formula, symmetry, system, theory, remark, average volume per atom [Å³ per atom]
Sc2ZrIn, P4/mmm, -2% biaxial strain in the (001) plane, PET-OMAD-S (machine-learned potential), doubtful: it relaxed to a cell whose proportions differ from the given one's by over 8%, 22.0
BaNi2Si, "Pmmn, #59", -, GGA-PBEsol, -, 19.2
Nb3HfCN3, P4mm, -, MACE-MPA-0 (machine-learned potential), -, 11.3
YScZnAg, "P4mm, #99", -, GGA-PBEsol, -, 20.4